DFT results

| formula | symmetry | theory | formation enthalpy [eV per atom] |
|---|---|---|---|
| Cs2Sn2Cl3Br3 | P4mm | PET-OMAD-S+D3(BJ) (machine-learned potential) | -1.51 |